Simulation summary

[SCAN0] NiPdSn2S6 (Cm, no. 8): calculated Eg = 2.90 eV
[HSE12] AlB2 (P6/mmm), +1% uniaxial strain along [1-100]: calculated Eg = 0.00 eV
[hybrid DFT (HSE06)] Ca3Cu2Cd2P4 (P-3m1, no. 164): calculated Eg = 1.00 eV
[PBEsol+DMFT] V5Ge3 (P6_3/mcm, no. 193): calculated Eg = 0.00 eV; vs experiment: V5Ge3 (I4/mcm): band gap 0 eV (metallic, no gap)
[GW (G0W0 from PBE)] InGa3P4 (P-4m2): calculated Eg = 2.00 eV
[DFT (LDA)] Ba2RuAu (R3m, no. 160): calculated Eg = 0.00 eV
[hybrid DFT (HSE06)] Ge2SiN4 (I-42d): calculated Eg = 4.34 eV
[HSEsol] CdSnBi2 (Fm-3m, no. 225), under 1.5 GPa: calculated Eg = 0.00 eV